Relaxed structures from a DFT study of CH2 adsorbed on Si-terminated NiSi2(111) precovered with 3.5 CH3 per nm²

They can include metastable forms and reference structures, such as a clean host or a free molecule. Learned potentials proposed many of the starting structures, and made any amorphous part.

A slab (C5H14Ni36Si72), relaxed in rev-vdW-DF2 with the first 54 atoms held:
127
Lattice="11.5344 0 0 -5.7672 9.9891 0 0 0 27.5" pbc="T T F"
Si 0 2.22 6
Si 3.845 2.22 6
Si 7.69 2.22 6
Si -1.922 5.55 6
Si 1.922 5.55 6
Si 5.767 5.55 6
Si -3.845 8.879 6
Si 0 8.879 6
Si 3.845 8.879 6
Ni 1.922 1.11 6.785
Ni 5.767 1.11 6.785
Ni 9.612 1.11 6.785
Ni 0 4.44 6.785
Ni 3.845 4.44 6.785
Ni 7.69 4.44 6.785
Ni -1.922 7.769 6.785
Ni 1.922 7.769 6.785
Ni 5.767 7.769 6.785
Si 0 0 7.57
Si 3.845 0 7.57
Si 7.69 0 7.57
Si -1.922 3.33 7.57
Si 1.922 3.33 7.57
Si 5.767 3.33 7.57
Si -3.845 6.659 7.57
Si 0 6.659 7.57
Si 3.845 6.659 7.57
Si 1.922 1.11 9.139
Si 5.767 1.11 9.139
Si 9.612 1.11 9.139
Si 0 4.44 9.139
Si 3.845 4.44 9.139
Si 7.69 4.44 9.139
Si -1.922 7.769 9.139
Si 1.922 7.769 9.139
Si 5.767 7.769 9.139
Ni 0 0 9.924
Ni 3.845 0 9.924
Ni 7.69 0 9.924
Ni -1.922 3.33 9.924
Ni 1.922 3.33 9.924
Ni 5.767 3.33 9.924
Ni -3.845 6.659 9.924
Ni 0 6.659 9.924
Ni 3.845 6.659 9.924
Si 0 2.22 10.709
Si 3.845 2.22 10.709
Si 7.69 2.22 10.709
Si -1.922 5.55 10.709
Si 1.922 5.55 10.709
Si 5.767 5.55 10.709
Si -3.845 8.879 10.709
Si 0 8.879 10.709
Si 3.845 8.879 10.709
Si -1.887 3.313 12.274
Si 1.96 3.312 12.289
Si 5.797 3.313 12.267
Si -3.818 6.645 12.278
Si 0.034 6.64 12.286
Si 3.87 6.645 12.28
Si -5.738 9.968 12.294
Si -1.874 9.965 12.285
Si 1.964 9.97 12.282
Ni 0.031 2.204 13.049
Ni 3.893 2.196 13.044
Ni 7.722 2.209 13.031
Ni -1.901 5.525 13.031
Ni 5.793 5.528 13.037
Ni -3.802 8.864 13.042
Ni 1.959 5.539 13.058
Ni 0.064 8.855 13.069
Ni 3.868 8.852 13.077
Si 1.962 1.095 13.822
Si 5.813 1.09 13.844
Si 9.641 1.099 13.82
Si 0.032 4.427 13.834
Si 3.881 4.419 13.839
Si 7.715 4.42 13.834
Si 5.81 7.749 13.815
Si -1.877 7.751 13.821
Si 1.972 7.735 13.941
Si 7.751 2.204 15.43
Si -1.923 5.484 15.429
Si 5.812 5.527 15.442
Si 0.068 2.215 15.49
Si 3.913 2.177 15.453
Si 1.986 5.526 15.468
Si 0.083 8.831 15.468
Si 3.923 8.848 15.523
Si -3.756 8.858 15.48
Ni 1.99 1.098 16.08
Ni 5.845 1.061 16.124
Ni 9.675 1.103 16.079
Ni 0.055 4.447 16.104
Ni 3.896 4.392 16.111
Ni 7.705 4.403 16.117
Ni -1.842 7.712 16.089
Ni 5.866 7.745 16.065
Ni 2.027 7.746 16.283
Si 7.791 0.043 16.91
Si -1.867 3.326 16.942
Si 1.963 3.298 16.932
Si 5.811 3.293 16.89
Si -3.774 6.641 16.92
Si -5.692 9.972 16.918
Si -1.867 9.951 16.93
Si -0.027 6.588 16.95
Si 3.991 6.606 16.966
C 1.134 7.344 18.137
H 0.801 8.239 18.676
C 3.911 0.002 18.825
C -1.927 3.395 18.834
C 4.267 6.444 18.84
H 1.73 6.687 18.776
C -5.751 9.969 18.817
H 5.288 6.058 18.986
H 0.256 0.983 19.201
H 3.86 1.048 19.166
H 8.727 2.845 19.2
H -2.004 4.448 19.152
H -5.021 9.249 19.216
H -2.719 9.436 19.222
H -0.933 9.535 19.21
H 4.777 9.687 19.159
H -1.014 2.959 19.266
H 3.56 5.728 19.285
H 4.174 7.415 19.348

A slab (C5H14Ni36Si72), relaxed in rev-vdW-DF2 with the first 54 atoms held:
127
Lattice="11.5344 0 0 -5.7672 9.9891 0 0 0 27.5" pbc="T T F"
Si 0 2.22 6
Si 3.845 2.22 6
Si 7.69 2.22 6
Si -1.922 5.55 6
Si 1.922 5.55 6
Si 5.767 5.55 6
Si -3.845 8.879 6
Si 0 8.879 6
Si 3.845 8.879 6
Ni 1.922 1.11 6.785
Ni 5.767 1.11 6.785
Ni 9.612 1.11 6.785
Ni 0 4.44 6.785
Ni 3.845 4.44 6.785
Ni 7.69 4.44 6.785
Ni -1.922 7.769 6.785
Ni 1.922 7.769 6.785
Ni 5.767 7.769 6.785
Si 0 0 7.57
Si 3.845 0 7.57
Si 7.69 0 7.57
Si -1.922 3.33 7.57
Si 1.922 3.33 7.57
Si 5.767 3.33 7.57
Si -3.845 6.659 7.57
Si 0 6.659 7.57
Si 3.845 6.659 7.57
Si 1.922 1.11 9.139
Si 5.767 1.11 9.139
Si 9.612 1.11 9.139
Si 0 4.44 9.139
Si 3.845 4.44 9.139
Si 7.69 4.44 9.139
Si -1.922 7.769 9.139
Si 1.922 7.769 9.139
Si 5.767 7.769 9.139
Ni 0 0 9.924
Ni 3.845 0 9.924
Ni 7.69 0 9.924
Ni -1.922 3.33 9.924
Ni 1.922 3.33 9.924
Ni 5.767 3.33 9.924
Ni -3.845 6.659 9.924
Ni 0 6.659 9.924
Ni 3.845 6.659 9.924
Si 0 2.22 10.709
Si 3.845 2.22 10.709
Si 7.69 2.22 10.709
Si -1.922 5.55 10.709
Si 1.922 5.55 10.709
Si 5.767 5.55 10.709
Si -3.845 8.879 10.709
Si 0 8.879 10.709
Si 3.845 8.879 10.709
Si -1.895 3.308 12.276
Si 1.955 3.307 12.277
Si 5.803 3.315 12.298
Si -3.812 6.645 12.284
Si 0.03 6.645 12.275
Si 3.878 6.641 12.276
Si -5.731 9.967 12.272
Si -1.895 9.973 12.295
Si 1.959 9.971 12.288
Ni 0.031 2.198 13.031
Ni -1.885 5.527 13.035
Ni 1.946 5.528 13.022
Ni 0.036 8.858 13.045
Ni 3.895 8.854 13.043
Ni 3.876 2.208 13.06
Ni 7.731 2.199 13.065
Ni 5.802 5.551 13.06
Ni -3.824 8.854 13.07
Si 1.952 1.093 13.839
Si 5.799 1.089 13.835
Si 9.657 1.082 13.846
Si 0.032 4.416 13.813
Si 3.88 4.431 13.832
Si 7.724 4.423 13.83
Si -1.883 7.745 13.825
Si 1.962 7.749 13.824
Si 5.803 7.753 13.926
Si 0.047 2.189 15.428
Si 1.921 5.492 15.415
Si 3.912 8.833 15.428
Si 3.91 2.2 15.504
Si 7.761 2.19 15.508
Si -1.862 5.513 15.464
Si 5.814 5.54 15.471
Si -3.775 8.844 15.487
Si 0.085 8.841 15.488
Ni 9.677 1.046 16.122
Ni 1.975 1.093 16.112
Ni 5.841 1.077 16.092
Ni 0.035 4.384 16.076
Ni 3.88 4.44 16.105
Ni 7.729 4.428 16.088
Ni -1.843 7.735 16.084
Ni 2.014 7.715 16.092
Ni 5.853 7.761 16.273
Si 0.075 0.036 16.895
Si -1.879 3.293 16.944
Si 1.96 3.334 16.917
Si 5.814 3.306 16.932
Si -3.704 6.611 16.927
Si 0.075 6.615 16.937
Si 1.964 9.938 16.94
Si -1.854 9.961 16.93
Si 3.827 6.584 16.968
C 5.003 7.329 18.15
H 4.671 8.215 18.706
C 9.659 3.225 18.839
C 5.775 3.347 18.83
C 0.148 6.599 18.833
H 5.649 6.683 18.755
C -1.96 9.963 18.823
H -2.822 9.353 19.134
H 3.666 1 19.192
H 8.864 2.548 19.188
H 6.571 2.709 19.242
H -0.905 2.836 19.182
H 4.802 2.982 19.189
H 5.919 4.378 19.183
H 0.993 5.973 19.161
H 0.301 7.622 19.206
H -2.041 4.225 19.266
H -0.785 6.196 19.253
H -1.042 9.545 19.263

A slab (C5H14Ni36Si72), relaxed in rev-vdW-DF2 with the first 54 atoms held:
127
Lattice="11.5344 0 0 -5.7672 9.9891 0 0 0 27.5" pbc="T T F"
Si 0 2.22 6
Si 3.845 2.22 6
Si 7.69 2.22 6
Si -1.922 5.55 6
Si 1.922 5.55 6
Si 5.767 5.55 6
Si -3.845 8.879 6
Si 0 8.879 6
Si 3.845 8.879 6
Ni 1.922 1.11 6.785
Ni 5.767 1.11 6.785
Ni 9.612 1.11 6.785
Ni 0 4.44 6.785
Ni 3.845 4.44 6.785
Ni 7.69 4.44 6.785
Ni -1.922 7.769 6.785
Ni 1.922 7.769 6.785
Ni 5.767 7.769 6.785
Si 0 0 7.57
Si 3.845 0 7.57
Si 7.69 0 7.57
Si -1.922 3.33 7.57
Si 1.922 3.33 7.57
Si 5.767 3.33 7.57
Si -3.845 6.659 7.57
Si 0 6.659 7.57
Si 3.845 6.659 7.57
Si 1.922 1.11 9.139
Si 5.767 1.11 9.139
Si 9.612 1.11 9.139
Si 0 4.44 9.139
Si 3.845 4.44 9.139
Si 7.69 4.44 9.139
Si -1.922 7.769 9.139
Si 1.922 7.769 9.139
Si 5.767 7.769 9.139
Ni 0 0 9.924
Ni 3.845 0 9.924
Ni 7.69 0 9.924
Ni -1.922 3.33 9.924
Ni 1.922 3.33 9.924
Ni 5.767 3.33 9.924
Ni -3.845 6.659 9.924
Ni 0 6.659 9.924
Ni 3.845 6.659 9.924
Si 0 2.22 10.709
Si 3.845 2.22 10.709
Si 7.69 2.22 10.709
Si -1.922 5.55 10.709
Si 1.922 5.55 10.709
Si 5.767 5.55 10.709
Si -3.845 8.879 10.709
Si 0 8.879 10.709
Si 3.845 8.879 10.709
Si -1.89 3.313 12.278
Si 1.959 3.308 12.264
Si 5.809 3.316 12.298
Si -3.811 6.649 12.282
Si 0.033 6.644 12.266
Si 3.88 6.645 12.275
Si -5.731 9.971 12.281
Si -1.892 9.971 12.296
Si 1.96 9.975 12.299
Ni 0.039 2.211 13.034
Ni 3.878 2.213 13.047
Ni -1.879 5.531 13.033
Ni 1.949 5.524 13.009
Ni 7.737 2.208 13.081
Ni 5.801 5.548 13.058
Ni 0.041 8.849 13.051
Ni -3.821 8.857 13.077
Ni 3.891 8.853 13.06
Si 1.959 1.1 13.835
Si 5.798 1.087 13.804
Si 9.667 1.087 13.829
Si 0.04 4.423 13.827
Si 3.877 4.434 13.83
Si 7.731 4.441 13.826
Si -1.882 7.745 13.84
Si 1.967 7.739 13.834
Si 5.808 7.753 13.917
Si 0.056 2.203 15.431
Si -1.853 5.511 15.434
Si 1.933 5.493 15.372
Si 3.914 2.21 15.487
Si 5.814 5.54 15.463
Si 0.082 8.847 15.49
Si 3.913 8.829 15.463
Si -3.769 8.859 15.489
Si 7.757 2.194 15.555
Ni 5.829 1.081 16.047
Ni 1.984 1.109 16.11
Ni 9.684 1.057 16.094
Ni 0.05 4.403 16.11
Ni 3.882 4.448 16.105
Ni 7.734 4.434 16.09
Ni -1.836 7.728 16.114
Ni 2.002 7.7 16.108
Ni 5.86 7.761 16.263
Si 0.076 0.052 16.895
Si -1.865 3.303 16.938
Si 1.986 3.338 16.907
Si 5.81 3.3 16.927
Si -3.712 6.61 16.895
Si 0.089 6.616 16.91
Si 1.972 9.946 16.925
Si -1.848 9.97 16.924
Si 3.831 6.589 16.986
C 5.052 7.295 18.149
H 5.69 6.619 18.731
H 4.784 8.187 18.728
C -1.797 3.353 18.832
C 5.764 3.368 18.824
C -1.979 9.91 18.816
C 2.003 9.882 18.824
H -2.896 9.363 19.084
H 3.727 0.937 19.233
H -0.871 2.862 19.169
H 4.828 2.915 19.183
H -1.787 4.403 19.161
H 5.8 4.413 19.161
H 1.16 9.273 19.183
H 2.94 9.42 19.165
H 7.695 0.901 19.257
H 6.615 2.827 19.262
H 8.876 2.842 19.286
H -1.115 9.386 19.25

A slab (C5H14Ni36Si72), relaxed in rev-vdW-DF2 with the first 54 atoms held:
127
Lattice="11.5344 0 0 -5.7672 9.9891 0 0 0 27.5" pbc="T T F"
Si 0 2.22 6
Si 3.845 2.22 6
Si 7.69 2.22 6
Si -1.922 5.55 6
Si 1.922 5.55 6
Si 5.767 5.55 6
Si -3.845 8.879 6
Si 0 8.879 6
Si 3.845 8.879 6
Ni 1.922 1.11 6.785
Ni 5.767 1.11 6.785
Ni 9.612 1.11 6.785
Ni 0 4.44 6.785
Ni 3.845 4.44 6.785
Ni 7.69 4.44 6.785
Ni -1.922 7.769 6.785
Ni 1.922 7.769 6.785
Ni 5.767 7.769 6.785
Si 0 0 7.57
Si 3.845 0 7.57
Si 7.69 0 7.57
Si -1.922 3.33 7.57
Si 1.922 3.33 7.57
Si 5.767 3.33 7.57
Si -3.845 6.659 7.57
Si 0 6.659 7.57
Si 3.845 6.659 7.57
Si 1.922 1.11 9.139
Si 5.767 1.11 9.139
Si 9.612 1.11 9.139
Si 0 4.44 9.139
Si 3.845 4.44 9.139
Si 7.69 4.44 9.139
Si -1.922 7.769 9.139
Si 1.922 7.769 9.139
Si 5.767 7.769 9.139
Ni 0 0 9.924
Ni 3.845 0 9.924
Ni 7.69 0 9.924
Ni -1.922 3.33 9.924
Ni 1.922 3.33 9.924
Ni 5.767 3.33 9.924
Ni -3.845 6.659 9.924
Ni 0 6.659 9.924
Ni 3.845 6.659 9.924
Si 0 2.22 10.709
Si 3.845 2.22 10.709
Si 7.69 2.22 10.709
Si -1.922 5.55 10.709
Si 1.922 5.55 10.709
Si 5.767 5.55 10.709
Si -3.845 8.879 10.709
Si 0 8.879 10.709
Si 3.845 8.879 10.709
Si -1.893 3.313 12.286
Si 1.956 3.311 12.287
Si 5.798 3.315 12.28
Si -3.812 6.649 12.29
Si 3.876 6.646 12.288
Si 0.029 6.65 12.291
Si -5.735 9.981 12.277
Si -1.883 9.974 12.274
Si 1.95 9.973 12.273
Ni 3.892 2.19 13.045
Ni 7.709 2.189 13.045
Ni 5.8 5.537 13.048
Ni -3.807 8.873 13.036
Ni 3.877 8.87 13.034
Ni 0.033 2.201 13.057
Ni -1.892 5.536 13.05
Ni 1.955 5.536 13.052
Ni 0.034 8.88 13.067
Si 1.961 1.098 13.847
Si 9.643 1.097 13.845
Si 0.032 4.425 13.845
Si 3.873 4.412 13.819
Si 7.727 4.412 13.819
Si -1.891 7.755 13.826
Si 1.959 7.756 13.823
Si 5.802 7.764 13.795
Si 5.803 1.091 13.925
Si 3.921 2.189 15.433
Si 7.721 2.186 15.432
Si 0.055 2.176 15.473
Si -1.874 5.514 15.487
Si 1.983 5.511 15.491
Si 5.824 5.595 15.478
Si -3.795 8.869 15.46
Si 0.052 8.858 15.483
Si 3.9 8.867 15.462
Ni 5.821 7.79 16.043
Ni 2.007 1.101 16.123
Ni 9.636 1.1 16.122
Ni 0.053 4.391 16.121
Ni 3.926 4.403 16.088
Ni 7.719 4.401 16.089
Ni -1.879 7.741 16.086
Ni 1.981 7.74 16.082
Ni 5.821 1.053 16.277
Si -1.893 3.313 16.916
Si 1.993 3.316 16.92
Si 5.821 3.381 16.929
Si -3.811 6.64 16.926
Si 0.052 6.627 16.924
Si 3.917 6.643 16.925
Si -1.914 9.895 16.926
Si 2.016 9.895 16.928
Si -5.715 9.977 16.945
C 5.82 2.027 18.148
H 4.906 1.844 18.727
H 6.731 1.842 18.729
C 0.047 0.114 18.836
C 7.729 6.548 18.822
C 0.048 6.64 18.82
C 3.885 6.569 18.822
H 0.038 1.179 19.118
H 3.041 5.946 19.147
H -2.916 5.995 19.155
H 6.842 6.009 19.183
H -0.831 6.101 19.201
H 0.949 6.139 19.203
H 4.809 6.114 19.205
H 3.774 7.578 19.246
H 0.026 7.679 19.183
H -3.787 7.556 19.26
H -4.818 9.635 19.257
H 4.918 9.62 19.253
